Computed values

orthorhombic Ta₂SnCaO₇ (space group Imma, orthorhombic) / LDA / mean electron effective mass: 0.81 electron masses
trigonal ZnGeN₂ (space group P3m1, trigonal), Fe on the Ge site (Fe_Ge), site fraction 1/9 / PBEsol (remark: doubtful: the moment doesn't fit the electron count, so bands are partly filled on this k-mesh) / theoretical gap between filled and empty levels: 0.000 eV
tetragonal Ga₅Pd (space group I4/mcm, tetragonal) / PBE (remark: doubtful) / density of states within about 0.4 eV of the Fermi level: 0.240 states/eV per atom
face-centered cubic Ru, (001)-oriented surface, film 9.4 angstroms in thickness / LDA / surface energy: 3.65 J/m²
niccolite (NiAs), (112̄0)-oriented surface, film 5.4 angstroms in thickness / r2SCAN / work function: 4.93 eV
orthorhombic W₂VN₃ (space group Amm2, orthorhombic) / PBE / bulk modulus: 355 GPa
wurtzite AlP, (112̄0)-oriented surface, film 7.8 angstroms in thickness / PBEsol+D3(BJ) (remark: doubtful: it includes the strain energy of another functional's geometry) / surface energy: 1.14 J/m²
Si2GeSn (space group P3m1), Ga substituting for Si (next to 1 Si and 3 Sn), 1 in 18 / PBE (remark: doubtful) / net spin moment of the cell: 0.496 μB / largest spin moment on one atom: 0.041 μB
rhombohedral ZnMgTe₂ (space group R3m, rhombohedral), neutral Zn vacancy defect (v_Zn) (site 1 of 2), 32-atom host supercell, chemical potentials taken from the elemental phases / PET-OMat-S (machine-learned potential) / formation energy: 2.25 eV
HfZrO4 (space group Pmmn), (100) surface, 5.4 Å film / PBE0@PBE / electron affinity: 1.15 eV
Ni, (0001)-oriented slab, roughly 8 Å in thickness, outermost Ni sites occupied by Fe / WC / theoretical band gap: 0.00 eV
trigonal Ga₂In₂SSe₃ (space group P3m1, trigonal), As on the S site (As_S), site fraction 1/4 / PBE+D3(BJ) (remark: doubtful) / substitution energy: 1.32 eV
rhombohedral ScLaO₃ (space group R3̄c, rhombohedral) / BLYP (remark: doubtful: it includes the strain energy of another functional's geometry) / formation energy: -3.60 eV per atom
orthorhombic ZnCaBaN₂ (space group Cmcm, orthorhombic) / r2SCAN / highest zone-centre vibration of the computed cell: 693.8 cm⁻¹
monoclinic TiBr₄ (space group C2/c, monoclinic), S on the Br site (S_Br) (1-fold site), doped with 12.5% sulfur / LDA+U / net spin moment of the cell: 0.981 μB / largest spin moment on one atom: 0.235 μB
SiSSe, 2D form / PBE (remark: doubtful) / ionization potential: 5.96 eV